Calculations on an O vacancy with added N near the interface of orthorhombic HfO2(100) on amorphous SiO2 (0.3 Å into the orthorhombic HfO2 from interface 1) with DFT (r2SCAN) (remark: one site in one model; not checked against measurements) yield a passivation reaction energy with N2 molecules as atom reservoir (exothermic if negative), Fermi level at midgap of orthorhombic HfO2 of -0.45 eV and a passivation reaction energy (negative if exothermic) from NH3, releasing 3/2 H2 (Fermi level at mid-gap of orthorhombic HfO2) of 0.54 eV.
Calculations on the oxygen vacancy with added nitrogen near the interface between GeO2 and (001) germanium (distance from interface 1 into the amorphous GeO2: 0.4 Å) with DFT (r2SCAN) (remark: one site in one model; not checked against measurements) yield a passivation reaction energy referenced to molecular N2 (E_F at Ge mid-gap, negative = exothermic) of 0.39 eV and a defect passivation energy with NH3 as the reactant and 3/2 H2 as the byproduct (Fermi energy at the center of the germanium bandgap, negative if exothermic) of 1.38 eV.
With hybrid DFT (HSE06), we obtain for O-deficient site (V_O) with added N close to the a-HfO2/a-Al2O3 interface (distance from interface 1 into the amorphous Al2O3: 0.1 Å) (remark: one site in one model; the defect moves or rebonds away from this site; a lower structure may be missing; includes a wider rearrangement of the stack; not checked against measurements) a passivation reaction energy referenced to N2 molecules, with the Fermi level at mid-gap of amorphous HfO2 (negative = exothermic) of 2.01 eV and a ΔE of the reaction defect + NH3 → passivated defect + 3/2 H2 at E_F = midgap of amorphous HfO2 (ΔE < 0 exothermic) of 3.12 eV.